With HSE, we obtain for the (100) surface of InAl2NP2 [I-4m2] (9.4 Å film) a surface energy γ of 0.7 J/m². Calculations on Co3AgCu3 [P63mc] with TM yield a near-Fermi-level density of states (DOS, window half-width ≈ 0.4 eV) of 0.605 states/eV per atom, a spin polarization ratio near the Fermi energy of -47.62 % and a largest atomic spin magnetic moment of 1.728 Bohr magnetons. With HSE, we obtain for the (010) surface of MnCoGe [Pnma] (5.6 Å film) a largest atomic spin magnetic moment of 4.179 Bohr magnetons. With mBEEF, we obtain for an I atom occupying a Te lattice site in Y3SnTe2 [Immm] (25% I) a near-Fermi-level density of states (DOS, window half-width ≈ 0.4 eV) of 0.428 states/eV per atom. Calculations on Ta substituting for Sc in ScTiMn4 [F-43m] (1 in 4) with MACE-MPA-0 (machine-learned potential) yield an energy of substitution of -0.3 eV. Calculations on a neutral O vacancy (next to 2 Ti) in Ba3Ti2SnO9 [Cmm2] (30-atom cell, from the pure elements) with r2SCAN+D3(BJ) yield an E_form of 6.3 eV. Calculations on the (100) face of Ta8V [I4/mmm] (9.7 Å film) with GGA-PBEsol yield a near-Fermi-level density of states (DOS, window half-width ≈ 0.2 eV) of 0.870 states/eV per atom. With HSE06+D3(BJ), we obtain for 4H-NbSe2 [P-6m2] a near-Fermi-level density of states (DOS, window half-width ≈ 0.4 eV) of 0.608 states/eV per atom. With HSE, we obtain for As substituting for Sb in Sc4CuC2Sb [P-6m2] (1 in 4) a near-Fermi-level density of states (DOS, window half-width ≈ 0.4 eV) of 0.429 states/eV per atom. With PET-OMat-S (machine-learned potential), we obtain for Y3AuZn2 [P-3m1] (remark: without LO-TO splitting) a top zone-centre optical mode of 153 cm⁻¹. With r²SCAN, we obtain for a Sb atom occupying a Te lattice site (next to 1 Pt and 2 V) in a sheet of PtV2Te6 (1 in 18) an energy of substitution of 0.8 eV. With r²SCAN, we obtain for the (100) surface of Hf2Ga5 [P4/mbm] (14.0 Å film) (remark: doubtful: it includes the strain energy of another functional's geometry) a surface energy γ of 1.6 J/m². With LDA, we obtain for a Se atom occupying an O lattice site (5-fold site) in MgV2O6 [C2/m] (1 in 36) a computed max. energy gap near EF of 1.469 eV and a computed E_LUMO − E_HOMO of 1.469 eV. Calculations on a neutral F vacancy (2-fold site) in CsRbTeF6 [P3] (27-atom cell, from the pure elements) with HSE yield an E_form of 4.0 eV. With HSE12, we obtain for the (100) face of BaMgY2O5 [Immm] (5.6 Å film) an E_vac − E_CBM of 1.4 eV. Calculations on a Se atom occupying an I lattice site in KICl2 [R-3m] (1 in 7) with PBEsol+SOC yield a net spin magnetic moment per cell of 1.001 Bohr magnetons, a largest atomic spin magnetic moment of 0.482 Bohr magnetons and a maximum absolute local orbital moment of 0.439 Bohr magnetons. With MVS, we obtain for a Ru atom occupying a Ge lattice site in phenacite-type Ge3N4 (1 in 12) a computed E_LUMO − E_HOMO of 0.875 eV. With GGA-PBEsol, we obtain for the (11-20) face of CaZrNi2Sb2 [R3m] (8.7 Å film) a surface energy γ of 1.4 J/m². Calculations on W substituting for Mo in VMoSb4 [Cm] (1 in 6) with r2SCAN+SOC (remark: doubtful: it includes the strain energy of another functional's geometry) yield an energy of substitution of 0.8 eV. With AM05, we obtain for TaMoN [P4/nmm] a near-Fermi-level density of states (DOS, window half-width ≈ 0.4 eV) of 0.280 states/eV per atom. Calculations on the (001) face of perovskite SrIrO3 [Pnma] (8.3 Å film) with HSE (remark: doubtful: it includes the strain energy of another functional's geometry) yield a surface energy γ of 1.3 J/m². With GGA-PBEsol, we obtain for TiFe2Al [P4/mmm] an a of 4.041 Å and a lattice parameter c of 2.918 Å. With mBEEF, we obtain for a Co atom occupying a Bi lattice site in Bi2O2Se [I4/mmm] (1 in 10) a computed max. energy gap near EF of 0.570 eV and a computed E_LUMO − E_HOMO of 0.570 eV. With GGA-PBEsol, we obtain for CsCaI3 [R-3c] (remark: doubtful) a mh* (harmonic average over directions) of 1.474 m₀. Calculations on KRbU2O6 [Fm-3m] with LDA+U+SOC (remark: doubtful) yield a conduction-band effective mass of 1.46 m₀. Calculations on MnCo3 [P-6m2] with r²SCAN (remark: doubtful) yield a C11 of -197.6 GPa, a C12 of 593.6 GPa, a C13 of 102.5 GPa, a C33 of 310.5 GPa and a C44 of 3.45 GPa. With GGA-PBEsol, we obtain for Cr12CoRu3 [Fm-3] a volume per atom of 12 Å³ per atom. Calculations on neutral antisite Rh on the Mg sublattice in MgHfRh4Zn2 [P4/mmm] (32-atom cell) with r²SCAN yield a near-Fermi-level density of states (DOS, window half-width ≈ 0.4 eV) of 0.479 states/eV per atom. With r²SCAN, we obtain for the (100) face of SrRhGa [P4/nmm] (8.7 Å film) a surface energy γ of 1.0 J/m². With LDA, we obtain for a neutral Zn vacancy (site 4 of 4) in Mg3Zn4Se7 [R3m] (42-atom cell) (remark: doubtful) a computed max. energy gap near EF of 1.109 eV. With GGA-PBEsol, we obtain for a (001) surface slab of Fe2Pd8Au (about 12 Å thick (on the ordered crystal's own axes), with Cu for the outermost Pd) a work function of 4.6 eV. With GGA-PBEsol, we obtain for neutral antisite Ag on the Cu sublattice in AgCu4Zn8 [C2/m] (26-atom cell) a near-Fermi-level density of states (DOS, window half-width ≈ 0.4 eV) of 0.203 states/eV per atom.